DFT results

heavily doped SiGe (F-43m) with 3.12% substitution of Ge by N ([N] = 7.3×10²⁰ cm⁻³), chemically ordered alloy, ordered neutral dopants, lattice constants fixed at pristine r2SCAN values, dopant site symmetry 3m | r²SCAN (remark: not checked against measurements) | average relative change in lattice parameter for an unconstrained cell: -0.476 % | solute lattice expansion coefficient (linear strain per solute number density): -6.50 Å³ | computed change in E_g due only to the lattice strain from the dopants: -0.022 eV
amorphous multicomponent oxide with In, Ga and Zn cations in a mole ratio of 5:1:6, Zn atom (bonded to 4 O; 3.80 Å from the defect) at interstitial H (charge -1; as H on metal; nearest metals Zn at 1.6 Å, In at 2.0 Å, Zn at 3.0 Å, Ga at 3.1 Å and Zn at 3.2 Å) | r²SCAN (remark: not checked against measurements; a learned potential made the glass; usually not the lowest form at this charge; without the cell's charged background, about 0.2 eV higher per unit of positive charge; with the core hole its sign may differ) | Zn 1s binding energy shift in the initial-state approximation, relative to the Zn mean in the pristine film: -0.15 eV | initial-state chemical shift of the Zn 1s XPS binding energy from the same atom's defect-free value: -0.34 eV
amorphous SiO2 with 4.1 OH/nm², octylphosphonic acid adsorbed, supercell area 2.90 nm², p_gas = 10 Pa | transition-state theory on ωB97M-V//r2SCAN+rVV10 (remark: not checked against measurements; one patch of a glass that a learned potential made; the slab has a lower form) | common logarithm of the fraction of sites occupied by the intact molecule at equilibrium at 250 °C, disregarding reactions: -0.7
a-Si3N4 slab terminated by NH2 (4.3 nm⁻²) and NH (4.3 nm⁻²), reaction N-H* + BuCCH → N-(BuCCH·H)* (BuCCH = 1-hexyne), supercell area 1.16 nm², p_gas = 10 Pa | transition-state theory on optB88-vdW//r2SCAN+rVV10 (remark: r2SCAN+rVV10 missed its lab check on sticking probabilities; its edge-sharing tetrahedra may be unusually reactive; one patch of a glass that a learned potential made; the slab has a lower form; with estimated vibrations) | Arrhenius activation energy E_a with the adsorbed state as initial state, T = 250 °C: 1.70 eV | log10[k(250 °C)/s⁻¹] for the adsorbed precursor state reacting: -4.9 | log10 of the reverse rate constant in s⁻¹ at 250 °C: -13.7 | log10 of the reactive sticking coefficient at 250 °C: -14.7
CoSi (P213), Ta on Si's site | RPBE (remark: not checked against measurements) | ΔE_f relative to the most stable Ta site (Co-rich limit set by E_f = 0 for a native defect): 0.00 eV | ΔE_f relative to the most stable Ta site (Si-rich limit set by E_f = 0 for a native defect): 0.29 eV | formation energy relative to the most stable Ta site, at the midpoint of the chemical potential range: 0.00 eV
reaction Rh(CO)* → Rh* + CO* on Rh(111) precovered with 9.9 AlCl per nm², surface cell area 1.01 nm² | optB88-vdW//rev-vdW-DF2 (remark: the same calculation in rev-vdW-DF2 missed its lab check on clean surfaces' barriers; the layer rearranges into a higher form than its reference, and a lower one may exist; an adsorbed state may be short-lived) | reverse reaction barrier with respect to separately adsorbed products: 0.43 eV
low-density non-crystalline InGaZnO4 (mass density 5.53 g/cm³), In atom (with a share of the trapped electrons; neighbours O at 2.08, 2.09 and 2.13 Å; nearest metal In at 2.81 Å; 4.34 Å from the defect) at interstitial H (charge -1; as a hydroxyl; nearest metals Zn at 2.3 Å, In at 2.5 Å, In at 2.6 Å, In at 3.0 Å and Ga at 3.5 Å) | HSE06 ΔSCF on r2SCAN geometries (remark: not checked against measurements; a learned potential made the glass; metals trap two of the electrons, and in HSE06 such forms are almost never as stable as charge +1; includes a lasting rearrangement of the glass; without the cell's charged background, about 0.2 eV higher per unit of positive charge) | In 3d core-level binding energy shift relative to the In average in the defect-free film: -0.68 eV
Si0.5Ge0.5(100)-(2×1):H surface (one H on each dimer atom) with 13.1 O per nm² then adsorbed, reaction 1/2 O2(g) → O(surface), 1.23 nm² surface cell | HSE06//r2SCAN+rVV10 (remark: r2SCAN+rVV10 missed its lab check on metals; a rebuilt layer, which a real surface needn't reach; one random arrangement of the alloy) | average reaction energy from zero to this coverage: -3.70 eV | mean reaction energy between 6.5 nm⁻² and this coverage: -3.76 eV
tetragonal (P42/nmc) HfO2 with Nb on 3.12% of the cation sites and N on 1.56% of the anion sites, stress-free, one quasi-random Hf31NbO63N cell | r²SCAN (remark: the same calculation in r2SCAN+rVV10 missed its lab check; the tetragonal cell is distorted, and is tetragonal only on average; functionals disagree widely) | tr(ε^S)/3 (static, relative): 29.8 | lowest eigenvalue of the clamped static dielectric tensor: 18.3 | middle eigenvalue of the static dielectric tensor at fixed strain: 34.8 | highest principal component of the static clamped-strain permittivity: 36.3
surface reaction C6H6(ads) + O(ads) → cyclo[CCHCHCHCHCH](ads) + OH(ads) on Ru(10-15) | harmonic transition-state theory on rev-vdW-DF2 (remark: this method missed its lab check on barriers) | common logarithm of the rate constant of the forward reaction in s⁻¹ per site, at 200 °C and unit coverages: -0.8 | common logarithm of the rate constant of the forward reaction in s⁻¹ per site, at 300 °C and unit coverages: 1.6 | common logarithm of the rate constant of the forward reaction in s⁻¹ per site, at 400 °C and unit coverages: 3.2 | log10 of the reverse reaction rate per site in s⁻¹ at unit coverages and 300 °C: 2.5
the reaction MoO2Cl2* → MoO2Cl* + Cl* on Si-terminated tetragonal MoSi2(112) precovered with 12.1 O per nm², 1.24 nm² cell | optB88-vdW//rev-vdW-DF2 (remark: the same calculation in rev-vdW-DF2 missed its lab check on clean surfaces' barriers; the surface itself rearranges; an adsorbed state may be short-lived; it may split as it lands; the layer has a lower arrangement that the search missed; the saddle has no imaginary mode on a rigid slab; the layer rearranges into a higher form than its reference, and a lower one may exist; may include a further rebuilding of the surface; DFT didn't follow the whole path) | forward barrier E_a,fwd, referenced to the adsorbed reactant: 2.77 eV
monoclinic zirconia, oxygen–zirconium divacancy (V_O–V_Zr), charge -1, spin 1/2, on the O site with 3 Zr at a mean 2.09 Å, about C1 symmetry, nucleus: Zr with 7 O at 2.04 to 2.28 Å, 4.55 Å from the atom with the most spin | DD-PBE0 on HSE06 geometries (remark: this charge is never the stable one; the isotropic part lacks core polarization) | ⁹¹Zr anisotropic hyperfine coupling constant b (A∥ = a + 2b): -0.34 MHz
Br-precovered Mo(110) (6.2 Br per nm²) with adsorbed NH2, surface cell area 1.12 nm² | rev-vdW-DF2 | net Bader charge of the adsorbate: -0.48 e | work-function difference between the surface with and without the adsorbate: -0.12 eV | harmonic ν_max of the adsorbate: 3398 cm^-1
c-boron nitride, hydrogen interstitial (H_i), minimum-energy configuration at every charge state | DD-r2SCAN (remark: not checked against measurements) | acceptor level (0/−) above E_v: 4.45 eV | dε(0/-1)/dP, referenced to the VBM: -3 meV/GPa | pressure coefficient of the depth of the (0/-1) charge transition level below the conduction band edge: 7 meV/GPa
AlN (wurtzite), La content 16.7% of cation sites, σ = 0, single SQS configuration, Al40La8N48 | r2SCAN+rVV10 | effective coordination of Al atoms: 3.9 | mean Al bond length: 1.915 Å | effective coordination of La atoms: 4.1 | mean La bond length: 2.339 Å | effective coordination of N atoms: 3.5 | mean N bond length: 1.924 Å
lone strontium adatom on suspended monolayer graphene with a single C vacancy whose 3 bordering atoms are all nitrogen substitutionals, at the transition state for crossing the sheet | r2SCAN+rVV10 | structural deformation energy of the sheet: 6.98 eV
monoclinic HfO2 (P21/c), Ca on Hf's site next to N on O's site, charge +1, at a 3-fold site of O, C1 symmetry, local vibrational mode: the only one, mainly a stretch of O-N | r²SCAN (remark: its lab check passed, but had no case like this) | harmonic vibrational wavenumber: 1373 cm^-1 | harmonic frequency ω with nitrogen-15 substituted for the defect's nitrogen-14 atom: 1348 cm^-1 | harmonic LVM frequency with one ¹⁶O located 1.27 Å from the defect N replaced by ¹⁸O: 1339 cm^-1
disordered RuO2 layer on Ru(0001), with 3.8 OH per nm² (a model of ruthenium's native oxide), aniline adsorbed, 1.57 nm² cell | optB88-vdW//r2SCAN+rVV10 (remark: not checked against measurements; its electronic state is in doubt; one patch of a glass that a learned potential made) | energy change on adsorption of the intact molecule (negative if bound): -1.77 eV
amorphous InZnO_x (In/Zn = 2/1), O atom (bonded to 4 In; 2.88 Å from the defect) at an O vacancy (charge 0; the missing O was bonded to 3 In; nearest metals In at 1.7 Å, In at 1.8 Å, In at 2.8 Å, In at 3.3 Å and In at 3.7 Å) | r²SCAN (remark: such values missed their lab check; a learned potential made the glass) | ¹⁷O quadrupole coupling constant (C_Q): -1.10 MHz | asymmetry η_Q of the quadrupole coupling tensor: 0.75
O vacancy plus 2 H near the a-SiO2/a-InGaZnO4 heterointerface, model 2, at a depth of 1.3 Å in amorphous InGaZnO4 from interface 2 | HSE06 (remark: one site in one model; one charge is only metastable; the passivant doesn't stay bonded at the defect; this method missed its lab check) | (+2/+1) charge transition level above the a-InGaZnO4 VBM: 4.70 eV
monoclinic As2Se3 (P21/c), C on As's site, on the 4e site with 3 Se neighbours at a mean 2.42 Å | DD-RSH-CAM (remark: this method missed its lab check on levels) | no-phonon line energy for hole trapping by the defect in charge state -1: 1.59 eV | d_FC (hole capture, initial charge state -1): 0.21 eV | mean phonon energy E_ph for capture of a hole by the -1 charge state: 35 meV | classical activation barrier to radiationless hole capture at a centre of charge -1: 2.33 eV | emission peak energy for radiative hole capture in charge state -1: 1.38 eV | emission linewidth at room temperature for hole capture by the -1 charge state: 0.26 eV
gas-phase ligand exchange Ir(EtCp)(chd) + Al(CH3)3 → Ir(CH3)(chd) + Al(EtCp)(CH3)2, chd: 1,3-cyclohexadiene | ωB97M-V//ωB97X-D3(BJ) | Eckart tunneling correction factor for the highest transition state at 100 °C: 1 | Eckart tunneling correction factor for the highest transition state at 200 °C: 1 | Eckart tunneling correction factor for the highest transition state at 300 °C: 1 | Eckart tunneling correction factor for the highest transition state at 400 °C: 1
bcc W(110) / L12 Al3Sc(111) junction, bottom-up layer order, 12:3 surface-cell ratio, up to 2.6% applied strain, close-packed rows parallel | PBEsol (remark: the same calculation in r2SCAN missed its lab check; an idealized interface) | work of adhesion of Al3Sc on W: 4.17 J m-2
gas-phase dissociative ionization e⁻ + ZnMe(OCH2CF3) → ZnMe + OCH2CF3⁺ (rearranged) + 2 e⁻ | r2SCAN-D4//ωB97X-D3(BJ) (remark: not checked against measurements) | thermodynamic threshold (T = 0 K): 11.77 eV